DFT results

As in place of one Al atom 5.7 Å below the Al-terminated NiAl(100) surface
functional: RPBE on rescaled rev-vdW-DF2 geometries
remark: the same calculation in rev-vdW-DF2 missed its lab check on pure metals; the clean slab may be magnetic; run without spin, though it may be magnetic
formation energy of substitutional As at the Al site relative to AsH3(g) − 3/2 H2(g) and Al(s): 1.37 eV

bare Co(0001) surface, ordered monolayer of the phosphonic acid C7H9O3P (R-PO(OH)2 → RPO3H* + ½ H2, R = benzyl), molecular coverage 4.76 nm⁻², 2 per periodic cell
functional: optB88-vdW on rev-vdW-DF2 geometries
remark: not checked against measurements; noisy by about 0.05 eV
WF of the uncoated surface: 5.23 eV

RhH(PF3)4 adsorbed on Rh(111) precovered with 1.9 PF3 per nm², 1.57 nm² cell
functional: r2SCAN+rVV10//rev-vdW-DF2
remark: the same calculation in rev-vdW-DF2 missed its lab check on clean surfaces; the slab's lower magnetic state isn't used; it binds differently on the clean surface
adsorption energy relative to that on the clean surface (positive = destabilized): -0.80 eV

sulfur ingress at the Si/Ti-terminated (210) face of TiSi, axes b < c < a, 1.0 S atoms/nm², from its most stable site on the surface to that up to 2.15 Å deep
functional: RPBE + harmonic transition-state theory on rescaled rev-vdW-DF2 geometries and vibrations
remark: not checked against measurements; the saddle leads to a state with a displaced host atom
log₁₀[k(200 °C)/s⁻¹]: -29.9
log₁₀[k(300 °C)/s⁻¹]: -22.6
log₁₀[k(400 °C)/s⁻¹]: -17.4

hydroxylated hexagonal La2O3(0001), with 10.0 OH per nm², band of the antisymmetric C-H stretch of CH3 bonded to Si (6 modes per cell) at the reacting site after the step O-H* + SiMe3(NMe2) → O-SiMe3* + HNMe2, 1.2 nm² cell
functional: rev-vdW-DF2
remark: such values missed their lab check in r2SCAN+rVV10; one of several forms of this termination; the product may have lower forms
intensity-weighted mean harmonic frequency: 2989 cm⁻¹

IrAl (Pm-3m), Au migration by the vacancy mechanism, on Ir's site, paired with a vacancy of Ir
functional: optB86b-vdW on r2SCAN geometries
remark: the same calculation in r2SCAN missed its lab check; an upper bound
activation energy of diffusion at a fixed vacancy concentration: 4.22 eV

W (Im-3m), solute Mn on the (110) surface, unreconstructed, with the step along [1-11], on the vicinal (5 4 -1) surface with terraces 11.6 Å wide, one Mn per 8.2 Å of step
functional: RPBE on rescaled PBEsol geometries
remark: the same calculation in r2SCAN+rVV10 missed its lab check; a single point with large forces left, so relaxing it would change the energy
step binding energy (most stable step site vs. most stable terrace site, positive if the step is favored): 0.31 eV
change in step formation energy per unit length when Mn moves from a terrace site to a step site: -37 meV/Å
base-10 logarithm of the occupation of the most favourable step site relative to the most favourable terrace site (dilute Boltzmann approximation, 25 °C): 5.2
base-10 logarithm of the occupation of the most favourable step site relative to the most favourable terrace site (dilute Boltzmann approximation, 200 °C): 3.2
base-10 logarithm of the occupation of the most favourable step site relative to the most favourable terrace site (dilute Boltzmann approximation, 400 °C): 2.3

splitting of AlH3(N(CH3)3)* into AlH3* and N(CH3)3* on the Mo(110) surface precovered with 8.0 Cl per nm², slab cell with a surface area of 1.12 nm²
functional: rev-vdW-DF2
remark: this method missed its lab check on clean surfaces' barriers; the barrier may be too high, as the path starts above the reactants' lowest state; the layer rearranges into a higher form than its reference, and a lower one may exist; only an estimate, as no saddle converged
transition-state energy referenced to the vapour-phase reactant: 0.33 eV

vitreous GeS2, reaction Ge-S + HBr → Ge-Br + H-S of one molecule with one Ge-S bond, scission of a representative 2.22 Å bond, with 4 S around the attacked germanium and 2 Ge subtending 106° at the leaving sulfur
functional: r2SCAN+rVV10
remark: a learned potential made the glass
computed E_g(Γ) before the molecule arrives: 1.73 eV
computed band gap E_g of the simulation cell (Γ point, pre-reactive complex): 1.75 eV
computed band gap E_g of the simulation cell (Γ point, product): 1.78 eV

Ge(110), with one H on each top Ge atom, etch step (*Ge)(*GeH)2Ge• + XeF2(g) → (*Ge)(*GeH)2GeF + XeF(g) (the dangling bond taking F from XeF2), 1.36 nm² cell
functional: RPBE//r2SCAN+rVV10
remark: r2SCAN+rVV10 missed its lab check on barriers; no saddle was found; other bonds change too; semilocal DFT tends to lower or remove radicals' barriers; the barrier from the intact adsorbed state is unknown
max(E_later − E_earlier) over all pairs of states on the reaction pathway, desorption included: 2.08 eV

(benzene)(1,3-cyclohexadiene)ruthenium adsorbed on bare Cu2O(111), 0.81 intact molecules per nm²
functional: r2SCAN+rVV10
remark: partly dissociated, with a bond stretched by over 18%; the surface is metastable, as it has a lower form
adsorbate distortion energy: 3.30 eV
adsorbate-slab interaction energy, excluding deformation energies: -6.28 eV

monoclinic hafnium dioxide (P2_1/c), substitutional Zr on the Hf site adjacent to substitutional S on the O site (Zr_Hf–S_O), charge -1, spin 1/2, on the O site with 3 Hf at a mean 2.08 Å, about C1 symmetry, nucleus: Zr with 6 O at 2.18 to 2.28 Å and 1 S at 2.40 Å, part of the defect and with the most spin
functional: PBEsol on HSE06 geometries
remark: not checked against measurements
quadrupole interaction constant eQV_zz/h for zirconium-91: 23.9 MHz

amorphous In-Ga-Zn oxide (In:Ga:Zn = 3:2:1), Ga atom (bonded to 5 O; 3.93 Å from the defect) at an O vacancy holding one H (charge +1; as H on metal; the missing O was bonded to 2 In and 2 Ga; nearest metals Ga at 1.8 Å, Ga at 2.1 Å, In at 2.5 Å, In at 2.6 Å and In at 3.6 Å)
functional: LAK on r2SCAN geometries
remark: such values missed their lab check; a learned potential made the glass
C_Q(⁷¹Ga): -6.6 MHz

the gas-phase oxidative addition CoCl2 + H2O → CoH(OH)Cl2
functional: transition-state theory with Eckart tunneling on PW6B95-D3(BJ)//ωB97X-D3(BJ)
remark: the same calculation in ωB97M-V missed its lab check on rates; needs a change of spin, so may be far slower; may be far slower at low pressure; a path in another spin may be far faster
log10 k_∞ (cm³ molec⁻¹ s⁻¹, doublet PES, T = 100 °C): -49.8
log10 k_∞ (cm³ molec⁻¹ s⁻¹, doublet PES, T = 200 °C): -41.8
log10 k_∞ (cm³ molec⁻¹ s⁻¹, doublet PES, T = 300 °C): -36.6
log10 k_∞ (cm³ molec⁻¹ s⁻¹, doublet PES, T = 400 °C): -32.9

cubic zinc-blende AlN with 25% of the cations substituted by Mg and 25% by Zr, stress-free, Al24Mg12Zr12N48 SQS supercell, one configuration
functional: DFT (LDA)
remark: not checked against measurements
E − E_wz: 39.2 meV per formula unit

interstitial H in a non-crystalline In-Sn-Zn mixed oxide (In:Sn:Zn = 4:1:1 by moles of metal)
functional: DFT (r2SCAN)
remark: a learned potential made the glass; not checked against measurements; the RPA puts such levels lower in energy; some of its traps are shallow in r2SCAN, and may ionise in a larger cell
σ[ε(+1/-1)], site-to-site: 0.24 eV
site-to-site variation (standard deviation) of the +1/-1 level, after any energetically favorable hop at each charge: 0.26 eV